Sc4IrAg3 (R-3m, No. 166) | DFT (r2SCAN) | stiffness coefficient c11: 155 GPa | stiffness coefficient c12: 83.2 GPa | stiffness coefficient c13: 74.5 GPa | stiffness coefficient c33: 167 GPa | stiffness coefficient c44: 32.5 GPa | stiffness coefficient c14: -4.6 GPa
Zr5NiZn4 (P4/mmm) | DFT (r2SCAN) | stiffness coefficient c11: 153 GPa | stiffness coefficient c12: 95.4 GPa | stiffness coefficient c13: 101 GPa | stiffness coefficient c33: 150 GPa | stiffness coefficient c44: 58.1 GPa | stiffness coefficient c66: 62.1 GPa
Sn6PTe3S2 (C2/m, No. 12) | r²SCAN+rVV10 | stiffness coefficient c11: 91.5 GPa | stiffness coefficient c12: 31.3 GPa | stiffness coefficient c13: 44.1 GPa | stiffness coefficient c22: 83.2 GPa | stiffness coefficient c23: 41.0 GPa | stiffness coefficient c33: 78.2 GPa
Rh3PtB2 (Pm, No. 6) | DFT (r2SCAN) | stiffness coefficient c44: 52.8 GPa | stiffness coefficient c55: 62.8 GPa | stiffness coefficient c66: 138 GPa | stiffness coefficient c15: -1.7 GPa | stiffness coefficient c25: -4.4 GPa | stiffness coefficient c35: 0.7 GPa
Mn2P5O16 (P2/c, No. 13) | r²SCAN+U | stiffness coefficient c46: 7.4 GPa
Pd6InSn (P4/mmm, No. 123) | DFT (r2SCAN) | stiffness coefficient c11: 192 GPa | stiffness coefficient c12: 149 GPa | stiffness coefficient c13: 149 GPa | stiffness coefficient c33: 193 GPa | stiffness coefficient c44: 72.0 GPa | stiffness coefficient c66: 71.7 GPa
IrIn3 (Pnma, No. 62) | DFT (r2SCAN) | stiffness coefficient c11: 136 GPa | stiffness coefficient c12: 85.2 GPa | stiffness coefficient c13: 87.6 GPa | stiffness coefficient c22: 197 GPa | stiffness coefficient c23: 80.0 GPa | stiffness coefficient c33: 137 GPa
YSc2Pt2In3 (Amm2, No. 38) | DFT (r2SCAN) | stiffness coefficient c44: 42.7 GPa | stiffness coefficient c55: 53.6 GPa | stiffness coefficient c66: 52.9 GPa
Y4CoSn8 (Pmm2, No. 25) | DFT (r2SCAN) | stiffness coefficient c44: 36.2 GPa | stiffness coefficient c55: 38.2 GPa | stiffness coefficient c66: 54.9 GPa
Sr2Cr3O8 (P-1, No. 2) | r²SCAN+U | stiffness coefficient c45: -3.0 GPa | stiffness coefficient c46: -17.6 GPa | stiffness coefficient c56: -1.1 GPa
ordered Hf2Se0.5S0.5 (P-6m2, No. 187) | DFT (r2SCAN) | stiffness coefficient c11: 202 GPa | stiffness coefficient c12: 84.3 GPa | stiffness coefficient c13: 86.1 GPa | stiffness coefficient c33: 280 GPa | stiffness coefficient c44: 101 GPa
BiO2 (C2/c) | DFT (r2SCAN) | stiffness coefficient c11: 193 GPa | stiffness coefficient c12: 56.4 GPa | stiffness coefficient c13: 54.9 GPa | stiffness coefficient c22: 152 GPa | stiffness coefficient c23: 59.0 GPa | stiffness coefficient c33: 114 GPa
Mn2Ge3O8 (C2/m) | r²SCAN+U | stiffness coefficient c46: -17.7 GPa
C14H16N2 (P2_1/c, No. 14) | r²SCAN+rVV10 | stiffness coefficient c46: -1.0 GPa
GeSiS3 (P2_1/c, No. 14) | r²SCAN+rVV10 | stiffness coefficient c46: -0.4 GPa
KSeCN (potassium selenocyanate) (P2_1/c, No. 14) | r²SCAN+rVV10 | stiffness coefficient c44: 8.2 GPa | stiffness coefficient c55: 14.6 GPa | stiffness coefficient c66: 6.8 GPa | stiffness coefficient c15: -3.3 GPa | stiffness coefficient c25: -6.8 GPa | stiffness coefficient c35: -3.5 GPa